Calculated properties

amorphous InGaZnO₄ with a low mass density of 4.75 g cm⁻³, O atom (bonded to 1 In and 2 Ga; 3.58 Å from the defect) at an O vacancy (charge +2; the missing O was bonded to 1 In and 2 Zn; nearest metals In at 2.3 Å, Zn at 2.5 Å, Zn at 2.8 Å, Ga at 3.2 Å and Ga at 3.4 Å) by r2SCAN (remark: such values missed their lab check; a learned potential made the glass) => ¹⁷O quadrupole coupling constant (C_Q) 4.34 MHz, quadrupolar asymmetry 0.84
8-formula-unit SrTiO₃ perovskite supercell with 4 Ca substituted for Sr, (001)-oriented film, +2% biaxial epitaxial strain, one SQS supercell, Pm symmetry, a_pc ≤ b_pc by LDA (remark: not checked against measurements; the perovskite cell's tilts and polarity may come from its cation order; for one orientation of the dopants) => average cation–anion–cation bond angle between linked octahedra 159.5 degrees
non-crystalline In–Ga–Zn oxide with [In]:[Ga]:[Zn] = 1:3:2, Zn atom (bonded to 4 O; 2.62 Å from the defect) at interstitial H (charge -1; as H on metal; nearest metals Ga at 1.5 Å, Zn at 2.6 Å, Ga at 3.0 Å, Ga at 3.0 Å and Ga at 3.1 Å) by HSE06 on r²SCAN geometries (remark: such values missed their lab check; a learned potential made the glass; usually not the lowest form at this charge) => C_Q (e²qQ/h) of ⁶⁷Zn 15.6 MHz
non-crystalline In–Ga–Zn oxide with [In]:[Ga]:[Zn] = 2:3:1, O atom (bonded to 2 In and 1 Ga; to 3 In and 1 Ga without the defect; 2.13 Å from the defect) at an O vacancy (charge 0; the missing O was bonded to 1 In and 2 Ga; nearest metals In at 1.4 Å, Ga at 2.0 Å, Ga at 2.5 Å, Zn at 3.5 Å and Ga at 3.5 Å) by LAK on r²SCAN geometries (remark: such values missed their lab check; a learned potential made the glass; the sign means little, as η is near 1) => ¹⁷O quadrupole coupling constant (C_Q) -3.95 MHz